{"formula": "glassy InGaZnO4", "case": "O atom (neighbours Ga at 1.87 Å (which has 4 O), Zn at 1.92 Å (3 O), Zn at 2.08 Å (4 O), Zn at 2.19 Å (5 O)), defect-free quenched configuration #8, spectral broadening 1 eV, measured ZnO peak used as the energy calibration standard", "xc": "r2SCAN with half a core hole", "remark": "not checked against measurements; a learned potential made the glass", "O K-edge absorption cross section at the 1st of 4 peaks [Mb]": 1.08, "O K-edge absorption cross section at the 2nd of 4 peaks [Mb]": 1.20, "O K-edge XANES intensity at the top of peak 3 of 4 (as a cross section) [Mb]": 0.75, "σ_peak (O K-edge, peak 4 of 4) [Mb]": 0.53}
{"formula": "Mo(110), with half a layer of O in threefold hollows (2×1)", "case": "C atom (bonded to 3 H and C) of intact adsorbed EtI, coverage 0.89 per nm²", "xc": "r2SCAN ΔSCF on r2SCAN+rVV10 geometries", "remark": "not checked against measurements", "core-level C 1s binding-energy shift (relative to C bonded to 3 H and C in gaseous EtI, after adding the adsorbate-free surface's work function) [eV]": -0.96, "initial-state part of the C 1s shift (relative to C bonded to 3 H and C in gaseous EtI, after adding the adsorbate-free surface's work function) [eV]": 1.04, "final-state (screening) part of the C 1s shift (relative to C bonded to 3 H and C in gaseous EtI, after adding the adsorbate-free surface's work function) [eV]": -2.00}
{"formula": "In7SrK2", "sg": "Cmcm", "case": "r2SCAN-relaxed structure, a < b < c", "xc": "r2SCAN+SOC + Boltzmann transport with a constant mean free path", "remark": "not checked against measurements", "relative resistivity change in a transverse magnetic field (orbital effect, averaged over three axes, B times mean free path of 100 T nm) [%]": 4.5, "relative resistivity change in a transverse magnetic field (orbital effect, averaged over three axes, B times mean free path of 1000 T nm) [%]": 93, "longitudinal orbital MR (three-axis average, field × mean free path = 100 T nm) [%]": 1.3, "longitudinal orbital MR (three-axis average, field × mean free path = 1000 T nm) [%]": 14}
{"formula": "B2H6 adsorbed on hydroxylated monoclinic HfO2(-111), with 2.3 terminal OH and 2.3 bridging OH per nm²", "case": "coverage 0.76 per nm², reacted: 1 of its B on 1 O, 2 of its H on 1 Hf, rearranged, and in the adsorbate 1 B-H bond opened", "xc": "rev-vdW-DF2//r2SCAN+rVV10", "remark": "not checked against measurements; other products may be lower", "energy change on reactive adsorption of the gas-phase molecule (negative if exothermic) [eV]": -1.10}